polar orthorhombic (Pca21) ZrO2 with Ti on 6.25% of the cation sites, (001) film at 0% biaxial strain, one quasi-random Zr30Ti2O64 cell, single domain, axis 1 the long one and 3 along the polarization as counted from fluorite
functional: r²SCAN+rVV10
remark: not checked against measurements
d33,eff of a clamped film along the film normal: -6.11 pm/V

amorphous phase of InGaZnO4 (270 K/ps quench), O atom (bonded to 3 Zn at 1.87 to 1.91 Å), defect-free quenched configuration #5
functional: r²SCAN with semicore states
remark: such values missed their lab check; a learned potential made the glass
C_Q(¹⁷O): 4.88 MHz

transition state of the gas-phase insertion WH2Cp2 + SiCl2 → WH(SiHCl2)Cp2, reaction path with 2S+1 = 1
functional: ωB97X-D3(BJ)
magnitude of the imaginary wavenumber: 503 cm-1
Hirshfeld partial charge summed over the first reactant's atoms: 0.38 e

GaAs (gallium(III) arsenide) [F-43m], ordered alloy with silicon at a site fraction x = 1/8 on the arsenic sublattice, electrically neutral F-43m cell of Ga8As7Si, tensile test along [111], fully relaxed apart from the imposed strain
functional: PBEsol
true tensile stress at 15% strain: 12.9 GPa
true tensile stress at 17.5% strain: 13.3 GPa
true tensile stress at 20% strain: 12.9 GPa